DFT results

B3 AlAs was studied in PBEsol, where its density equals 3.695 g/cm³, its mean distance to the nearest neighbour equals 2.459 Å, its lattice constant a equals 5.680 Å and its mean distance from the As site to its 4 nearest neighbours equals 2.459 Å. Experiment gives AlAs (F-43m) a density of 3.76 g/cm³ (zincblende, calculated from lattice parameter) and a = 5.662 Å (sphalerite, 298 K).
ordered InP₀.₅As₀.₅ in P4̄m2, no. 115 (under +1.5% shear between [110] and [001]) was studied in MACE-MPA-0 (machine-learned potential), where its energy relative to the unstrained cell equals 0.675 meV/atom and its shear stress equals 0.513 GPa.
Sn₂CSi₅ in Cmm2, no. 35 was studied in MACE-MPA-0 (machine-learned potential), where its lowest optical phonon at the zone centre (negative if imaginary) equals 67.50 cm⁻¹.
Within PBE, Au2Cu2In3Sn in Pmm2 (+1% biaxial strain in the (010) plane) is found to have a computed band gap of 0.00 eV.